Computed values

crystal, symmetry, method, result, experimental value
C12H19NO7, #4, r2SCAN + spin-orbit coupling, valence-band spin splitting 2 meV; spin-splitting energy ΔE (CB) 0.00 meV, -
La4GeS2, #63, r2SCAN+rVV10, per-atom electron population of the occupied Ge(4p) states 3.0; band center ε_4p − E_F of occupied Ge states -1.61 eV; per-atom electron population of the occupied S(3p) states 4.4; band center ε_3p − E_F of occupied S states -4.53 eV, -
C18H20CuN6O10, P-1, r2SCAN+rVV10, formation energy from the elements -0.40 eV per atom, -
Ca2AgAu7, P-4m2, r²SCAN, resistivity–mean free path product along the worst axis 24.3 ×10⁻¹⁶ Ω m², -
Ca2Ni2In, #15, r²SCAN, Ni–Ni nearest-neighbor distance 2.35 Å; first-neighbor distance r(Ni–In) 2.63 Å; first-neighbor distance r(Ca–Ni) 3.00 Å, -
ordered Mg0.75Zn0.25S, #215, r2SCAN shifted to the HSE06 gap, long-wavelength limit of the optical refractive index n_∞ 2.04; high-frequency relative permittivity 4.16; refractive index at 589 nm 2.10; Abbe coefficient 23; direct absorption onset at α = 1 μm⁻¹ 4.12 eV; calculated offset of the absorption onset above the band gap 0.02 eV, -
C17H13ClO6, #2, r2SCAN+rVV10 shifted to the HSE06 gap, long-wavelength limit of the optical refractive index n_∞ 1.73; high-frequency relative permittivity 3.00; refractive index at 589 nm 1.76; birefringence in the long-wavelength limit 0.172; Δn at 589 nm 0.191; Abbe coefficient 36, -
SrPdSb, I41md, r2SCAN+rVV10, bare conduction-electron plasma energy E_p 3.73 eV; minimum Drude plasma frequency over polarization directions 3.47 eV; energy of the lowest-lying plasmon 12.30 eV; −ε′/ε″ (633 nm) 0.14; opaque-surface solar absorptance α_sol 53 %; visible light transmittance of a 10 nm film 52 %, -
NiInTeO6, #102, HSE, "calculated smallest direct band-gap energy E_g,dir 1.75 eV; calculated energy gap including spin-orbit interaction 1.68 eV", -
BiCoF6, #2, r2SCAN+U, average cobalt spin moment with its induced spin polarisation included 4 Bohr magnetons, -
Sr2CaSe3, #71, r2SCAN+rVV10, stiffness coefficient c44 24.4 GPa; stiffness coefficient c55 48.4 GPa; stiffness coefficient c66 24.5 GPa, -
Ti8Ge2C3N3, P-3m1, r²SCAN, absorptive part of the interband relative permittivity at 3 eV 12; absorptive part of the interband relative permittivity at 5 eV 9.9, -
La3Ni2RhPt6, #166, r²SCAN, EFG V_zz (Ni) 1.42 ×10²¹ V/m²; quadrupole asymmetry parameter for nickel 0.00; Ni quadrupolar coupling magnitude 5.58 MHz; highest Ni NQR frequency 2.79 MHz; EFG V_zz (Rh) -9.79 ×10²¹ V/m²; quadrupole asymmetry parameter for rhodium 0.00, -
SrFeAlO4, #82, r2SCAN+U, modulus of elasticity in shear 24.3 GPa; Young's modulus of elasticity 63.8 GPa; Poisson's ratio 0.31; crystallographic density D_x 3.72 g cm⁻³; incompressibility K 43.7 GPa; A^U 2.1, -
Zr6GaP2, #189, r²SCAN, per-atom electron population of the occupied Zr(4d) states 3.1; band center ε_4d − E_F of occupied Zr states -1.70 eV; per-atom electron population of the occupied Ga(4s) states 1.1; band center ε_4s − E_F of occupied Ga states -6.77 eV; per-atom electron population of the occupied Ga(4p) states 2.4; band center ε_4p − E_F of occupied Ga states -2.05 eV, -
NbVMo2, #225, r²SCAN, formation energy from the elements -0.10 eV per atom, -
Cs2TeSe4, #12, r2SCAN+rVV10, hole band mass in a direction inclined at 4° to [001] 0.54 m_e; effective hole mass parallel to b 1.1 m_e; hole effective mass m_h* at 4° from the (100) normal 2.3 m_e, -
RbNp(SO4)2, #14, HSE, "calculated smallest direct band-gap energy E_g,dir 4.08 eV", -
C12OBr10, #2, r2SCAN+rVV10, n-type DOS effective mass 0.80 m_e; effective conduction band density of states (300 K) 1.8e+19 cm⁻³; CB1–CB2 separation 0.25 eV; hole effective mass m_p* 5.6 m_e; density-of-states mass m_d* for holes 4.9 m_e; effective density of states for holes at T = 300 K 2.7e+20 cm⁻³, -
Sc3AsP2, #164, r²SCAN, lightness (L*) 71; color coordinate a* -2; b* coordinate in CIELAB colour space 2; chroma C* 3, -
Ba2MgAu4In3, #115, r²SCAN, barium 5d density of states at the Fermi energy per eV per barium atom 0.95; gold 5d density of states at the Fermi energy per eV per gold atom 0.10; indium 5s density of states at the Fermi energy per eV per indium atom 0.066; indium 5p density of states at the Fermi energy per eV per indium atom 1.07, -
CsK2Ga9, #119, r²SCAN, per-atom electron population of the occupied Ga(4p) states 2.2; occupied Ga 4p band center relative to the valence band maximum -3.14 eV, -
Ni6AlB2, Immm, r²SCAN, resistivity–mean free path product along the worst axis 25.0 ×10⁻¹⁶ Ω m², -
In2Se3, P-3m1, HSE, "calculated smallest direct band-gap energy E_g,dir 1.16 eV; calculated energy gap including spin-orbit interaction 0.61 eV", "In2Se3 (phase not stated): smallest direct gap = 1.42 eV (direct), band gap = 1.25 eV (298 K)"
Y3Ni4, #71, r²SCAN, avg. Bader vol. (Y) 16.4 Å3; avg. Bader vol. (Ni) 20.6 Å3, -
BaZn2P2, #164, r2SCAN + spin-orbit coupling, valence-band spin splitting 0.00 meV; valence-band spin-splitting coefficient α 0.00 eV Å; spin-splitting energy ΔE (CB) 0.00 meV; k-linear conduction-band spin-splitting coefficient 0.00 eV Å, -
Sc4AuC2Sb, P-6m2, r²SCAN, mean interband ε″ (800–2500 nm) 22, -
ZrCu2Cd, Fm-3m, r²SCAN, first-neighbor distance r(Cu–Cd) 2.75 Å; first-neighbor distance r(Zr–Cu) 2.75 Å, -
DyNiAl2, Cmcm, r²SCAN, reflectance at 450 nm 51 %; reflectance at 550 nm 53 %; reflectance at 633 nm 55 %; reflectance at 650 nm 56 %, -
MnScInTe3, #62, r2SCAN+rVV10, per-atom electron population of the occupied Mn(3d) states 5.4; occupied Mn 3d band center relative to the valence band maximum -3.52 eV; per-atom electron population of the occupied Sc(3d) states 1.7; occupied Sc 3d band center relative to the valence band maximum -2.32 eV; per-atom electron population of the occupied In(5s) states 1.9; occupied In 5s band center relative to the valence band maximum -3.52 eV, -
SrPdPt, #74, r²SCAN, stiffness coefficient c44 48.9 GPa; stiffness coefficient c55 52.3 GPa; stiffness coefficient c66 34.4 GPa, -
TlMgAuSe2, #13, r2SCAN + spin-orbit coupling, valence-band spin splitting 0.00 meV; valence-band spin-splitting coefficient α 0.00 eV Å; spin-splitting energy ΔE (CB) 0.00 meV; k-linear conduction-band spin-splitting coefficient 0.00 eV Å, -